free-standing (0001) film of 9 cation layers cut from layered hexagonal (P63/mmc) AlN, indexed with a = 3.3 Å, b = 3.3 Å, c = 4.1 Å, no adsorbates
functional: r²SCAN+rVV10
remark: not checked against measurements
⟨M–N⟩ bond length of 4-coordinated surface N atoms: 1.95 Å
average Bader charge on surface N atoms bonded to 4 cations: -2.40 e